First-principles data

Formula, Symmetry, System, lab value, Theory, Remark, Result
cubic CuSe (copper(II) selenide), "F-43m, cubic", -, -, GGA-PBEsol, -, density of states within about 0.2 eV of the Fermi level 0.777 states/eV per atom; mean Fermi velocity 5.467 10⁵ m/s; shear modulus (Hill average) 10.02 GPa; Young's modulus (Hill average) 28.87 GPa; elastic constant C11 86.90 GPa; elastic constant C12 77.14 GPa
trigonal Hf2SnSe6 (hafnium tin selenide), "P-3m1, trigonal", -, -, GGA-PBE, -, calculated smallest direct gap 1.011 eV
Ag, Fm-3m, -, "shear modulus = 30.3 GPa (fcc), Young's modulus = 80 GPa (fcc), C11 = 124 GPa (A1, single crystal, 298 K, adiabatic), C12 = 90.7 GPa (fcc, single crystal, 298 K, adiabatic), C44 = 46.1 GPa (fcc, 298 K)", EAM (force field), -, shear modulus (Hill average) 29.87 GPa; Young's modulus (Hill average) 81.79 GPa; elastic constant C11 124.8 GPa; elastic constant C12 93.83 GPa; elastic constant C44 46.29 GPa
FePb2TaO6, Fm-3m, -, -, GGA-PBE, not the ground state, lattice constant a 8.077 Å; density 9.418 g/cm³; mean distance to the nearest neighbour 2.176 Å
trigonal SnSi5C4Ge2, "P3m1, trigonal", -2.4% uniaxial strain along [1-100], -, GGA-PBE, -, volume 14.4 Å³/atom
Pd4GeTi, P-6m2, at 6 GPa, -, AM05, -, volume 14.2 Å³/atom
monoclinic SbNiTe3, "C2/m, monoclinic", at 4.5 GPa, -, rVV10, -, lattice constant a 7.185 Å; lattice constant b 12.09 Å; lattice constant c 6.383 Å; density 7.100 g/cm³; mean distance to the nearest neighbour 2.665 Å; mean distance from the Te site to its first shell of neighbours 2.695 Å
Zn4CrGaO7, P63/mmc, -, -, PBE+U, -, largest spin moment on one atom 3.040 μB
orthorhombic ordered Mg0.25Zn0.75O, "Amm2, orthorhombic", -1% uniaxial strain along [100], -, rigid-ion Morse (force field), -, volume 12.3 Å³/atom
Na6CdBr8, Fm-3m, -, -, GGA-PBEsol, doubtful, hole mass (harmonic mean over directions) 1.743 m_e
cubic Co-Pt compound CoPt, "Pm-3m, cubic", -, "CoPt (L1_0, P4/mmm): saturation moment per atom = 0.95 μB (sample only partially ordered, neutron diffraction)", GGA-PBEsol, -, net moment 1.12 μB/atom
Zn2SSe, P3m1, -1% biaxial strain in the (0001) plane, -, GGA-PBE, -, "energy relative to the unstrained cell 2.184 meV/atom; mean in-plane stress, positive in tension -1.362 GPa"
ZrSe2 (zirconium diselenide), -, sheet, -, PW91, without LO-TO splitting, top optical phonon 249 cm-1
SnGeO4, P21/c, -, -, rigid-ion Morse (force field), -, volume 10.6 Å³/atom
orthorhombic ZrSi2O6, "C222, orthorhombic", -2% uniaxial strain along [010], -, GGA-PBEsol, -, "energy relative to the unstrained cell 1.559 meV/atom; uniaxial stress, positive in tension -1.317 GPa"
Y2C2IBr, -, sheet, -, GGA-PBE, -, lattice constant a 3.845 Å; lattice constant b 7.166 Å; mean distance to the nearest neighbour 2.219 Å; height between the outermost atoms 6.808 Å; shortest distance from Br to its first shell of neighbours 2.900 Å; longest distance from Br to its first shell of neighbours 3.091 Å